First-principles data

PBEsol0 run on CdCl2-type cobalt chloride in R3̄m, ultrathin sheet, 4 layers finished: highest spin magnetic moment among all atomic sites = 2.681 μB
PBEsol run on HfZrGe2O8 in I-4 finished: atomic volume = 10.3 Å³/atom